Computed values

Crystal & Symmetry & System & Functional & Remark & Result \\
\hline
(101)-oriented ErPt$_2$Si$_2$ surface & No. 139 & Pt-terminated, with Si beneath & r2SCAN meta-GGA & - & work function 5.03 eV \\
CaAl2Si2-type BaCd2As2 & P-3m1 & interstitial As & r²SCAN+rVV10 with HSE06 band edges & further charges may be stable & transition level above valence band (+3/+2) 0.04 eV; transition level below conduction band (+3/+2) 0.94 eV; transition level above valence band (+2/+1) 0.06 eV; transition level below conduction band (+2/+1) 0.92 eV; transition level above valence band (+1/0) 0.55 eV; transition level below conduction band (+1/0) 0.44 eV \\
elemental silicon (Si) & - & vacancy–H complex ($\mathrm{V_{Si}}$–$\mathrm{H_{i}}$) & HSE06 hybrid DFT & - & transition level above valence band (+1/0) 0.18 eV; transition level below conduction band (+1/0) 0.97 eV; transition level above valence band (0/-1) 0.78 eV; transition level below conduction band (0/-1) 0.37 eV \\
(110)-oriented Ag$_2$TeS$_3$ surface & No. 36 & terminated by 2 S, with Ag beneath & r²SCAN+rVV10 & - & tensile surface stress averaged over directions 0.3 N/m \\
Sr$_2$BiV$_3$O$_{11}$ & No. 2 & La-for-Sr substitution, crystallographic site 2i, (x, y, z) = (0.15, 0.25, 0.48) & r²SCAN with HSE06 band edges & further charges may be stable & transition level above valence band (+1/0) 2.96 eV; transition level below conduction band (+1/0) 1.09 eV \\
(112)-oriented Zr$_6$ON$_2$ surface & No. 58 & Zr-terminated, with Zr and N beneath & r2SCAN meta-GGA & - & surface energy 1.88 J/m2 \\
aluminium nitride (AlN) & - & Zn–vacancy complex ($\mathrm{Zn_{Al}}$–$\mathrm{V_{N}}$) & r2SCAN meta-GGA & - & transition level above valence band (+2/+1) 0.72 eV; transition level above valence band (+1/0) 0.96 eV; transition level above valence band (0/-1) 4.24 eV; transition level above valence band (-1/-2) 4.90 eV \\
(001)-oriented EuNi$_5$As$_3$ surface & No. 63 & Ni-terminated, with Ni and As beneath and, on the other side, EuAs-terminated, with Ni beneath & r2SCAN meta-GGA & - & mean surface energy 1.43 J/m²; mean tensile surface stress averaged over directions 0.3 N/m \\